Calculated properties

When rhombohedral RuFe2B3 (space group R32) is calculated with r²SCAN, the volume is 8.8 Å³/atom.
We ran GGA-PBEsol on ZrAgGe2 (space group P4/nmm) (remark: doubtful) and found that its density of states within about 0.2 eV of the Fermi level is 0.442 states/eV per atom.
When orthorhombic Bi2AlGa (space group Ama2) is calculated with MACE-MPA-0 (machine-learned potential), the volume is 32.8 Å³/atom.
We ran PBEsol+DMFT on ScTi2InN (space group P4/mmm) and found that its largest lasting moment of a d shell in the paramagnet is 0.314 μB, its largest instantaneous moment of a d shell is 1.621 μB and its mass enhancement of the quasiparticles is 1.351.
When Co3Pd2Ge3 (space group P3m1) is calculated with HSE03, the calculated band gap is 0.00 eV.
We ran PET-OMAD-S (machine-learned potential) on monoclinic sodium bismuth disulfide (space group Cm) and found that its volume is 23.6 Å³/atom.
When monoclinic ReSnSSe3 (space group Pm) is calculated with r²SCAN+rVV10, the density is 6.946 g/cm³, the mean distance to the nearest neighbour is 2.494 Å, the lattice constant a is 5.668 Å, the lattice constant b is 3.640 Å, the lattice constant c is 6.651 Å and the β of the conventional cell is 91.12 °.
When monoclinic PdTeO3 (space group P21/m) ((001) biaxial strain, ε = +2%) is calculated with r²SCAN, the calculated band gap is 0.93 eV.